DFT results

With MACE-MPA-0 (machine-learned potential), we obtain for tetragonal Ag2Co5 (space group #139) a B_0 of 131 GPa. Calculations on tetragonal CdIn2SiN4 (space group #121) with PET-OMat-S (machine-learned potential) yield a B_0 of 138 GPa. With PET-OMat-S (machine-learned potential), we obtain for tetragonal NbNi2Si2 (space group #127) a B_0 of 185 GPa. Calculations on monoclinic ordered Sn0.4375Ge0.375Si0.1875 (space group #6) with SevenNet-l3i5 (machine-learned potential) yield a B_0 of 55 GPa. With PBEsol, we obtain for orthorhombic Sr2Au3Ga (space group #25) a B_0 of 57 GPa. With PBEsol+U, we obtain for Li2BaHfO4 (space group I-42m) a B_0 of 75 GPa. With PBEsol, we obtain for CsK4Cl5 (space group Immm) a B_0 of 17 GPa. Calculations on monoclinic ordered In1.5Ga0.5Te5 (space group #8) with PET-MAD-S 1.6+D3(BJ) (machine-learned potential) yield a B_0 of 19 GPa. Calculations on monoclinic RhAlBr6 (space group #5) with SevenNet-0+D3(BJ) (machine-learned potential) yield a B_0 of 15 GPa. Calculations on rhombohedral LuRhH6 (space group #166) with PBEsol yield a B_0 of 89 GPa. With HISS, we obtain for orthorhombic YIn2AlN4 (space group #25) a B_0 of 153 GPa. Calculations on trigonal Ir2CuAl6 (space group #164) with PBEsol yield a B_0 of 126 GPa. Calculations on hexagonal KBC (space group #187) with PET-OMAD-S (machine-learned potential) yield a B_0 of 112 GPa. With PBEsol, we obtain for cubic FeCoAl2 (space group #225) (at 15 GPa) a B_0 of 256 GPa. With PBEsol, we obtain for tetragonal Sr4CdS5 (space group #139) a B_0 of 56 GPa. With PBEsol, we obtain for orthorhombic Al2NP (space group #26) a B_0 of 128 GPa. Calculations on KScSeTe (space group R3m) with MACE-MPA-0 (machine-learned potential) yield a B_0 of 34 GPa. Calculations on hexagonal Ti4C2GeZn (space group #187) with PBEsol yield a B_0 of 148 GPa. Calculations on tetragonal LaZr5Al4 (space group #123) with PBEsol yield a B_0 of 93 GPa. With HSE12, we obtain for Ni6SnSb (space group P-6m2) a B_0 of 190 GPa. With optB88-vdW, we obtain for rhombohedral Pt3STe3Se2 (space group #146) a B_0 of 54 GPa. With SevenNet-l3i5 (machine-learned potential), we obtain for tetragonal Zr2CO (space group #99) a B_0 of 217 GPa. Calculations on AlGa3Se8 (space group P1) with PET-OMat-S+D3(BJ) (machine-learned potential) yield a B_0 of 23 GPa. Calculations on cubic Fr2LuInI6 (space group #225) with PBEsol yield a B_0 of 15 GPa.